Simulation summary

1. MnH2CPO6 [C2/m], neutral H vacancy defect, H-rich chemical potentials: r²SCAN+U ΔM$_{tot}$ 1 μ_B